a-In-Zn-O (cation ratio In:Zn = 5:1), Zn atom (bonded to 4 O; 3.72 Å from the defect) at interstitial H (charge -1; as H on metal; nearest metals In at 1.9 Å, In at 1.9 Å, In at 3.2 Å, In at 3.2 Å and In at 3.5 Å) | LAK on r2SCAN geometries (remark: such values missed their lab check; a learned potential made the glass; usually not the lowest form at this charge; includes a lasting rearrangement of the glass; the sign means little, as η is near 1) | ⁶⁷Zn quadrupolar coupling constant C_Q 21.6 MHz
amorphous In-Zn oxide (In:Zn = 1:5), Zn atom (bonded to 4 O; 2.89 Å from the defect) at interstitial H (charge +1; as a hydroxyl; nearest metals In at 2.5 Å, Zn at 2.5 Å, Zn at 2.6 Å, Zn at 2.8 Å and Zn at 2.8 Å) | HSE06 on r2SCAN geometries (remark: such values missed their lab check; a learned potential made the glass; includes a lasting rearrangement of the glass) | ⁶⁷Zn quadrupolar coupling constant C_Q 12.2 MHz
In-Ga-Zn oxide (amorphous, 2:1:3 metal atomic ratio), Zn atom (neighbours O at 1.81, 1.86 and 2.01 Å; nearest metal In at 2.82 Å; 2.73 Å from the defect) at an O vacancy (charge +2; the missing O was bonded to 1 Ga and 2 Zn; nearest metals Zn at 2.0 Å, Ga at 2.4 Å, Zn at 2.7 Å, Zn at 2.8 Å and Ga at 3.3 Å) | HSE06 on r2SCAN geometries (remark: such values missed their lab check; a learned potential made the glass; includes a lasting rearrangement of the glass; the sign means little, as η is near 1) | ⁶⁷Zn quadrupolar coupling constant C_Q -49.1 MHz | quadrupolar asymmetry 0.97
amorphous Ga-Zn oxide (Ga:Zn = 1:5), Zn atom (bonded to 4 O; 3.83 Å from the defect) at interstitial H (charge +1; as a hydroxyl; nearest metals Zn at 2.5 Å, Zn at 2.5 Å, Ga at 2.7 Å, Zn at 2.9 Å and Zn at 3.3 Å) | r²SCAN (remark: such values missed their lab check; a learned potential made the glass; the sign means little, as η is near 1) | ⁶⁷Zn quadrupolar coupling constant C_Q -17.7 MHz | quadrupolar asymmetry 0.94
a-Ga-Zn-O (cation ratio Ga:Zn = 2:1), Zn atom (bonded to 4 O at 1.92 to 2.09 Å), defect-free quenched configuration #8 | LAK on r2SCAN geometries (remark: such values missed their lab check; a learned potential made the glass) | ⁶⁷Zn quadrupolar coupling constant C_Q 22.6 MHz
a-Ga-Zn-O (cation ratio Ga:Zn = 1:2), Zn atom (bonded to 4 O; 2.29 Å from the defect) at interstitial H (charge +1; as a hydroxyl; nearest metals Zn at 2.3 Å, Zn at 2.4 Å, Ga at 2.5 Å, Zn at 2.8 Å and Zn at 3.0 Å) | r²SCAN (remark: such values missed their lab check; a learned potential made the glass) | ⁶⁷Zn quadrupolar coupling constant C_Q -18.3 MHz | quadrupolar asymmetry 0.14
amorphous In-Zn oxide (In:Zn = 2:1), Zn atom (bonded to 4 O; 3.62 Å from the defect) at an O vacancy (charge +2; the missing O was bonded to 3 In; nearest metals In at 2.0 Å, In at 2.3 Å, Zn at 3.3 Å, In at 3.3 Å and In at 3.6 Å) | r²SCAN (remark: such values missed their lab check; a learned potential made the glass; the structure isn't a minimum in HSE06; includes a lasting rearrangement of the glass) | ⁶⁷Zn quadrupolar coupling constant C_Q -5.9 MHz | quadrupolar asymmetry 0.76
amorphous In-Ga-Zn oxide (In:Ga:Zn = 2:3:1), Zn atom (bonded to 4 O; to 5 O without the defect; 3.60 Å from the defect) at interstitial H (charge -1; as a hydroxyl; nearest metals Ga at 2.3 Å, Ga at 2.4 Å, In at 2.7 Å, In at 2.8 Å and In at 3.0 Å) | r²SCAN (remark: such values missed their lab check; a learned potential made the glass; metals trap two of the electrons, and in HSE06 such forms are almost never as stable as charge +1; includes a lasting rearrangement of the glass) | ⁶⁷Zn quadrupolar coupling constant C_Q 18.2 MHz | quadrupolar asymmetry 0.07
a-In-Zn-O (cation ratio In:Zn = 1:2), Zn atom (neighbours O at 2.00, 2.02 and 2.06 Å; H at 1.61 Å; nearest metal Zn at 3.07 Å; 1.61 Å from the defect) at an O vacancy with one H 2.4 Å away (charge -1; as H on metal; the missing O was bonded to 2 In and 2 Zn; the metals nearest to the vacant site are In at 1.8 Å, Zn at 2.2 Å, In at 2.4 Å, Zn at 2.4 Å and Zn at 3.5 Å) | LAK on r2SCAN geometries (remark: such values missed their lab check; a learned potential made the glass; it may ionize in a larger cell; metals trap two of the electrons, and in HSE06 such forms are almost never as stable as charge +1; the sign means little, as η is near 1) | ⁶⁷Zn quadrupolar coupling constant C_Q 18.5 MHz | quadrupolar asymmetry 0.91
amorphous Ga-Zn oxide (Ga:Zn = 5:1), Zn atom (bonded to 6 O at 1.95 to 2.39 Å), defect-free, quenched sample 5 | LAK on r2SCAN geometries (remark: such values missed their lab check; a learned potential made the glass) | ⁶⁷Zn quadrupolar coupling constant C_Q 13.2 MHz
amorphous In-Ga-Zn oxide (In:Ga:Zn = 1:4:1), Zn atom (bonded to 4 O; 2.63 Å from the defect) at an O vacancy holding two H (charge +2; as one H on metal and a hydroxyl; the missing O was bonded to 3 Ga and 1 Zn; nearest metals Ga at 1.8 Å, Ga at 2.0 Å, Ga at 2.4 Å, Zn at 2.7 Å and Ga at 3.5 Å) | HSE06 on r2SCAN geometries (remark: such values missed their lab check; a learned potential made the glass) | ⁶⁷Zn quadrupolar coupling constant C_Q -24.0 MHz
In-Ga-Zn oxide (amorphous, 4:1:1 metal atomic ratio), Zn atom (bonded to 4 O; 3.96 Å from the defect) at an O vacancy holding one H (charge +1; as H on metal; the missing O was bonded to 2 In and 1 Ga; nearest metals Ga at 1.7 Å, In at 2.4 Å, In at 2.6 Å, In at 3.3 Å and In at 3.6 Å) | HSE06 on r2SCAN geometries (remark: such values missed their lab check; a learned potential made the glass) | ⁶⁷Zn quadrupolar coupling constant C_Q 9.4 MHz